Calculated properties

LiNi3 (space group Pm-3m, No. 221)
functional: r2SCAN
net magnetic moment: 0.40 μB/atom

NpO2F2, sheet, parallel bilayer, O-on-F stacking
functional: BEEF-vdW
electron affinity: 7.55 eV